Computed values

Nb4CoIr3 (I4/mmm)
functional: HSE12s
mean atomic volume: 15.2 Å³ per atom

SnTaV (Imma)
functional: MACE-MPA-0 (machine-learned potential)
mean atomic volume: 17.7 Å³ per atom

SrGe2Te3 (P-3m1)
functional: DFT-r2SCAN
mean atomic volume: 30.4 Å³ per atom

HgKSbSr (F-43m)
functional: DFT-PBEsol
mean atomic volume: 31.8 Å³ per atom

BaIn4Sr3Zn4 (Pm)
functional: r2SCAN+SOC
mean atomic volume: 27.3 Å³ per atom

Al2B6N5P3 (P3m1)
functional: DFT-HSE06
mean atomic volume: 9.2 Å³ per atom

NaIn3P2Te2 (P-4m2)
functional: PET-OMAD-S (machine-learned potential)
mean atomic volume: 31.0 Å³ per atom

As6In7N (R3m)
functional: DFT-r2SCAN
mean atomic volume: 26.6 Å³ per atom

Al3Cu2La (P6/mmm)
functional: PET-OMat-S (machine-learned potential)
mean atomic volume: 17.8 Å³ per atom

As2Ga3N (I-4m2)
functional: DFT (LDA)
mean atomic volume: 18.1 Å³ per atom

HfSnV (I4/mmm)
functional: rev-vdW-DF2
mean atomic volume: 19.5 Å³ per atom

CsHPo (Amm2)
functional: DFT-r2SCAN
mean atomic volume: 37.6 Å³ per atom

AgGaSe2O8 (C2/m)
functional: DFT-PBEsol
mean atomic volume: 13.5 Å³ per atom

La3N2 (R-3m)
functional: DFT (LDA)
mean atomic volume: 21.6 Å³ per atom

Ni3RuY2 (R-3m)
functional: HISS+SOC
mean atomic volume: 15.5 Å³ per atom

Au2LaZn2 (I4/mmm), under uniaxial strain of +1.5% in the [001] direction
functional: DFT-HSE06
mean atomic volume: 21.3 Å³ per atom

Be3S2Se2Zn (R3m)
functional: PET-OMAD-S (machine-learned potential)
mean atomic volume: 16.8 Å³ per atom

HgMg2ZnSeTe3 (Amm2)
functional: DFT-r2SCAN
mean atomic volume: 31.0 Å³ per atom

Mg3ZnO4 (Cmmm), -1% biaxial strain in the (001) plane
functional: rigid-ion Morse (force field)
mean atomic volume: 9.3 Å³ per atom

CSn2 (I-4m2)
functional: DFT-r2SCAN
mean atomic volume: 21.9 Å³ per atom

Ag2Ca3Pd (P4/mmm)
functional: DFT-PBEsol
mean atomic volume: 23.0 Å³ per atom

FeNbTi2V2 (C2/m)
functional: r2SCAN+rVV10
mean atomic volume: 14.9 Å³ per atom

As2In3 (R-3m)
functional: PET-OMat-S (machine-learned potential)
mean atomic volume: 25.4 Å³ per atom

Cu3Au-type Ni3Pt, (001) biaxial strain, ε = +1.5%
functional: r2SCAN+rVV10
mean atomic volume: 11.9 Å³ per atom

Cu2AuSn2 (P3m1)
functional: DFT-PBEsol
mean atomic volume: 18.2 Å³ per atom

AsB3N2 (I-4m2), under uniaxial strain of +2.25% in the [110] direction
functional: DFT-r2SCAN
mean atomic volume: 8.3 Å³ per atom

Cl2PtS2 (C2/m), under uniaxial strain of +2.4% in the [010] direction
functional: HSE06+D3
mean atomic volume: 21.4 Å³ per atom

Si7C (Amm2)
functional: Tersoff (force field)
mean atomic volume: 17.0 Å³ per atom

HfO8PbZr2 (I-42m), at 2.5 GPa
functional: r2SCAN+rVV10
mean atomic volume: 11.4 Å³ per atom

CdHg3SSe3 (Pm)
functional: r2SCAN+rVV10
mean atomic volume: 28.2 Å³ per atom

Sc5SbP4 (Immm)
functional: HSE12s
mean atomic volume: 20.0 Å³ per atom

CsS2Sc (P6_3/mmc)
functional: r2SCAN+D3(BJ)-ATM
mean atomic volume: 25.5 Å³ per atom